Calculated properties

compound & space group & case & theory & remark & result \\
\hline
monoclinic HfO2 & P21/c & Zr replacing Hf adjacent to La replacing Hf (ZrHf–LaHf), N↑ − N↓ equivalent to 1 μB at q = 0 and 0 μB at q = -1 & HISS & the host also self-traps holes; such values missed their lab check & vertical photoionization energy (hole release from charge 0) 2.91 eV \\
ordered Hf0.5Zr0.5O2 & Pc & H in an interstitial position adjacent to W replacing Hf (H_i–W_Hf), total magnetic moment 1 μB for q = -2 and 0 μB for q = -3, metastable configuration at q = -3 & r²SCAN & such energies were too low in their lab check & vertical photoionization energy (electron release from charge -3) 0.68 eV \\
Si-I & - & F in an interstitial position adjacent to a substitutional C atom (F_i–C_Si), total magnetic moment 1 μB for q = 0 and 0 μB for q = -1, metastable configuration at q = -1 & HSE06 & one charge is never the lowest (negative U); one charge would lose its carrier to a band; such energies were too low in their lab check & vertical photoionization energy (electron release from charge -1) 0.16 eV; vertical emission energy if radiative (hole capture at charge -1) 0.99 eV \\
zincblende Si0.5Ge0.5 & - & O in an interstitial position adjacent to H in an interstitial position (O_i–H_i), alloy with ordered site occupancy, spin-only moment 0 μ_B at charge state +1, 1 μ_B at charge state 0, higher-energy metastable configuration at charge state 0 & DD-r²SCAN & one charge is never the lowest (negative U); depends on the cell's size; such values missed their lab check & vertical photoionization energy (electron release from charge 0) 0.09 eV; vertical emission energy if radiative (hole capture at charge 0) 1.01 eV; vertical photoionization energy (hole release from charge +1) 1.06 eV \\
zincblende CdTe & - & Ni replacing Cd (NiCd), N↑ − N↓ equivalent to 2 μB at q = 0 and 1 μB at q = -1 & r²SCAN & such energies were too low in their lab check & vertical photoionization energy (electron release from charge -1) 0.33 eV; vertical emission energy if radiative (hole capture at charge -1) 0.84 eV; vertical photoionization energy (hole release from charge 0) 1.15 eV \\
zinc-blende GaAs & F-43m & Ga on As's site next to a vacancy of As, net spin 1 μB at charge -2 and 0 μB at charge -3, in a metastable form at charge -2 & r²SCAN & one charge is never the lowest (negative U); the same atoms are lower as another defect; such energies were too low in their lab check & vertical photoionization energy (electron release from charge -3) 0.29 eV; vertical emission energy if radiative (hole capture at charge -3) 0.66 eV; vertical photoionization energy (hole release from charge -2) 0.94 eV \\
β-Ga2O3 & C2/m & S on O's site next to a vacancy of O, on the O site with 3 Ga neighbours at a mean 1.91 Å and the O site with 3 Ga neighbours at a mean 1.91 Å, net spin 0 μB at charge +2 and 1 μB at charge +1, in a metastable form at charge +2 & HSE06 & one charge is never the lowest (negative U); such energies were too low in their lab check & vertical photoionization energy (electron release from charge +1) 2.39 eV \\
bixbyite In2O3 & Ia-3 & F in an interstitial position adjacent to an In vacancy (F_i–V_In), 6-fold O-coordinated In site, mean distance 2.19 Å, total magnetic moment 2 μB for q = 0 and 1 μB for q = -1 & r²SCAN & the same atoms are lower as another defect; one charge is never the lowest (negative U); such energies were too low in their lab check & vertical photoionization energy (electron release from charge -1) 1.24 eV \\
hexagonal GaN & - & Sc replacing Ga adjacent to F replacing N (ScGa–FN), N↑ − N↓ equivalent to 1 μB at q = +1 and 0 μB at q = 0 & HSE06 & one charge is never the lowest (negative U); it has rearranged away from the named sites; such energies were too low in their lab check & vertical photoionization energy (electron release from charge 0) 2.07 eV; vertical emission energy if radiative (hole capture at charge 0) 1.14 eV \\
beta-Si3N4 & - & N vacancy adjacent to C replacing Si (VN–CSi), N site surrounded by 3 Si atoms averaging 1.74 Å away, m_tot(q = -1) = 0 μB, m_tot(q = -2) = 1 μB, q = -2 not in its ground-state configuration & HISS & such values missed their lab check & vertical photoionization energy (electron release from charge -2) 1.53 eV; vertical emission energy if radiative (hole capture at charge -2) 5.09 eV \\
rutile TiO2 & P42/mnm & Pt replacing Ti (PtTi), N↑ − N↓ equivalent to 0 μB at q = 0 and 1 μB at q = -1 & r²SCAN & depends on the cell's size; such energies were too low in their lab check & vertical photoionization energy (electron release from charge -1) 0.70 eV \\
monoclinic ZrO2 & - & Ir replacing Zr (IrZr), N↑ − N↓ equivalent to 1 μB at q = -4 and 0 μB at q = -5 & HSE06 & it has rearranged away from the named sites; one charge is never the lowest (negative U); such energies were too low in their lab check & vertical photoionization energy (electron release from charge -5) 1.96 eV \\
zincite (ZnO) & - & Ru replacing Zn (RuZn), total magnetic moment 0 μB for q = +2 and 1 μB for q = +1, metastable configuration at q = +1 & HSE06 & a lower electronic state was found; such energies were too low in their lab check & vertical photoionization energy (electron release from charge +1) 1.84 eV; vertical emission energy if radiative (hole capture at charge +1) 0.70 eV \\
hexagonal La2O3 & - & Bi replacing La (BiLa), N↑ − N↓ equivalent to 0 μB at q = +2 and 1 μB at q = +1 & HSE06 & one charge is never the lowest (negative U); the host also self-traps holes; such energies were too low in their lab check & vertical photoionization energy (hole release from charge +2) 3.42 eV \\
alpha-Al2O3 & R-3c & H in an interstitial position adjacent to Si replacing Al (H_i–Si_Al), total magnetic moment 1 μB for q = -1 and 0 μB for q = -2, metastable configuration at q = -1 & r²SCAN & it has rearranged away from the named sites; such energies were too low in their lab check & vertical photoionization energy (electron release from charge -2) 3.51 eV; vertical emission energy if radiative (hole capture at charge -2) 3.64 eV \\
4H-SiC & - & H in an interstitial position adjacent to As replacing Si (H_i–As_Si), at the k site of the Si sublattice, magnetization 0 μB (charge state +2) and 1 μB (charge state +1), metastable geometry in charge state +2 & DD-r²SCAN & one charge is never the lowest (negative U); the pair isn't bound at some charges; such values missed their lab check & vertical photoionization energy (electron release from charge +1) 3.10 eV; vertical emission energy if radiative (hole capture at charge +1) 0.40 eV \\
zircon-type ZrSiO4 & - & P replacing Si (PSi), N↑ − N↓ equivalent to 0 μB at q = +1 and 1 μB at q = 0 & HSE06 & one charge is never the lowest (negative U); such energies were too low in their lab check & vertical photoionization energy (electron release from charge 0) 1.35 eV; vertical emission energy if radiative (hole capture at charge 0) 5.11 eV \\
zincblende ZnSe & F-43m & Se vacancy (VSe), N↑ − N↓ equivalent to 0 μB at q = +2 and 1 μB at q = +1 & r²SCAN & one charge is never the lowest (negative U); such energies were too low in their lab check & vertical photoionization energy (electron release from charge +1) 1.38 eV; vertical emission energy if radiative (hole capture at charge +1) 0.49 eV \\
rutile SnO2 & - & Sn vacancy (VSn), N↑ − N↓ equivalent to 1 μB at q = -3 and 0 μB at q = -4 & r²SCAN & an unsure charge correction; such energies were too low in their lab check & vertical photoionization energy (electron release from charge -4) 0.56 eV; vertical emission energy if radiative (hole capture at charge -4) 1.22 eV \\
C & Fd-3m & H in an interstitial position adjacent to a substitutional S atom (H_i–S_C), N↑ − N↓ equivalent to 1 μB at q = 0 and 0 μB at q = -1 & DD-r²SCAN & such values missed their lab check & vertical photoionization energy (electron release from charge -1) 0.44 eV; vertical emission energy if radiative (hole capture at charge -1) 5.14 eV \\
α-quartz SiO2 & P3221 & Hf on Si's site next to interstitial Na, net spin 1 μB at charge 0 and 0 μB at charge -1 & DD-r²SCAN & one charge is never the lowest (negative U); such values missed their lab check & vertical photoionization energy (electron release from charge -1) 6.13 eV; vertical emission energy if radiative (hole capture at charge -1) 4.45 eV \\
wurtzite AlN & P63mc & P on Al's site, net spin 0 μB at charge 0 and 1 μB at charge -1 & r²SCAN & one charge is never the lowest (negative U); such energies were too low in their lab check & vertical photoionization energy (electron release from charge -1) 2.50 eV; vertical emission energy if radiative (hole capture at charge -1) 2.41 eV \\
rhombohedral AlLaO3 & - & Sb replacing Al (SbAl), N↑ − N↓ equivalent to 1 μB at q = +1 and 0 μB at q = 0 & HSE06 & one charge is never the lowest (negative U); such energies were too low in their lab check & vertical photoionization energy (electron release from charge 0) 3.15 eV; vertical emission energy if radiative (hole capture at charge 0) 2.32 eV \\
cubic BN & - & H in an interstitial position (H_i), total magnetic moment 1 μB for q = 0 and 0 μB for q = -1, metastable configuration at q = -1 & r²SCAN & such energies were too low in their lab check & vertical photoionization energy (electron release from charge -1) 1.39 eV; vertical emission energy if radiative (hole capture at charge -1) 3.61 eV \\
cubic Y2O3 & Ia-3 & Zn replacing Y (ZnY), 6-fold O-coordinated Y site, mean distance 2.28 Å, total magnetic moment 1 μB for q = 0 and 0 μB for q = -1 & r²SCAN & the same atoms are lower as another defect; the host also self-traps holes; such energies were too low in their lab check & vertical photoionization energy (hole release from charge 0) 1.34 eV \\
MgO & Fm-3m & Sc replacing Mg (ScMg), N↑ − N↓ equivalent to 0 μB at q = +1 and 1 μB at q = 0 & r²SCAN & such energies were too low in their lab check & vertical photoionization energy (electron release from charge 0) 1.40 eV; vertical emission energy if radiative (hole capture at charge 0) 4.30 eV \\